First-principles data

compound & symmetry & system & theory & result \\
\hline
V2SSe2 & P-3m1 & at 3 GPa & PBE+D3(BJ) & unit-cell edge length a 3.198 Å; c-axis lattice parameter 9.931 Å; mass density 5.511 g/cc; average nearest-neighbor distance 2.231 Å; shortest S–X distance (X in the first shell) 2.123 Å; maximum distance from S to its first-shell neighbors 2.123 Å \\
In$_3$P$_2$Sb & P3m1 & - & DFT-r2SCAN & unit-cell edge length a 4.323 Å; c-axis lattice parameter 10.65 Å; mass density 5.089 g/cc; average nearest-neighbor distance 2.599 Å \\
Sn2Ge3SSe4 & Cm & +1% biaxial strain in the (001) plane & DFT-r2SCAN & unit-cell edge length a 12.83 Å; unit-cell parameter b 5.870 Å; c-axis lattice parameter 9.078 Å; mass density 5.280 g/cc; average nearest-neighbor distance 2.591 Å; shortest Ge–X distance (X in the first shell) 2.425 Å \\
MoRu$_9$ & P$\bar{6}$m2 & under biaxial strain of -1.5% in the (0001) plane & DFT-r2SCAN & unit-cell edge length a 2.674 Å; c-axis lattice parameter 21.65 Å; mass density 12.45 g/cc; average nearest-neighbor distance 2.642 Å; shortest Ru–X distance (X in the first shell) 2.631 Å; maximum distance from Ru to its first-shell neighbors 2.734 Å \\